First-principles data

amorphous Al$_2$O$_3$ film on amorphous InGaZnO$_4$, O atom (bonded to 1 Al at 1.76 Å and 2 In at 2.00 to 2.15 Å; 4.5 Å from the defect's centre; 2.0 Å into the amorphous InGaZnO4 from the interface) at an O vacancy with added 2 Cl (charge +2; 1.2 Å into the amorphous InGaZnO4 from the interface) in a stack / r2SCAN ΔSCF on HSE06 geometries (remark: atoms' shifts narrowly missed their lab check; one small model of the interface; includes a wider rearrangement of the stack) / defect-induced shift in the O 1s binding energy of the same atom: 0.82 eV
GaN:Mg,Hf (16.7 and 16.7 cat%, respectively), layered hexagonal structure with the layers fixed flat, ε$_{xx}$ = ε$_{yy}$ = +2% referred to the wurtzite phase's (0001) plane, one SQS realization, Ga$_{32}$Mg$_8$Hf$_8$N$_{48}$ / DFT-r2SCAN (remark: not checked against measurements) / energy above the wurtzite film: 251.7 meV per formula unit
OH-terminated amorphous InGaZnO$_4$ (6.9 OH nm⁻²), band of the Hf-Cl stretch of Cl bonded to Hf (mixed with the motion of the slab's own bonds; one mode per cell) at the reacting site before the step O-HfCl3* + H2O → O-HfCl2(OH)* + HCl (earlier: HfCl4 binds at O-H and loses Cl as HCl), 1.2 nm² surface cell / DFT-PBEsol (remark: such values missed their lab check in r2SCAN+rVV10; one small patch, and a learned potential made the glass; other bonds also changed, which the equation doesn't show; less sure, as it couples to atoms that were held) / harmonic vibrational wavenumber ν̃: 382 cm-1
Si–H bond-breaking reaction of silicon with HF in aqueous media (cluster model: SiH(SiH$_3$)(OH)–H), 1 M etchant, 3 more waters treated explicitly, associative channel / LC-ωPBE-D3(BJ)/SMD//B3LYP-D4 (remark: this method missed its lab check) / ΔG‡ at 25 °C (maximum rise in G from the reactants or any prior minimum): 66.5 kJ mol⁻¹ / lg(k/s⁻¹) per bond from Eyring theory at 25 °C and c(etchant) = 1 mol/L: 1.1